Computed values

| Formula | System | Theory | Remark | E(capacitor) − E(same capacitor, polar film) [meV per formula unit] |
|---|---|---|---|---|
| a shorted capacitor of tetragonal (P42/nmc) Hf0.5Zr0.5O2 (100) between Mo(110) electrodes | 8 cation planes thick, ordered alloy, clamped to the polar phase's lattice, pseudocubic indices, fourfold axis in the plane along the polar phase's long axis, bcc Mo strained to fit the film, abrupt single-domain model | PBEsol with a finer k-mesh on r2SCAN+rVV10 geometries | not checked against measurements | 43 |
| tetragonal P42/nmc HfO2 (100) film sandwiched between Mo(110) electrodes under short-circuit conditions | 8 cation planes thick, clamped to the polar phase's lattice, pseudocubic indices, fourfold axis in the plane along the polar phase's long axis, bcc Mo strained to fit the film, abrupt single-domain model | PBEsol with a finer k-mesh on r2SCAN+rVV10 geometries | not checked against measurements | 67 |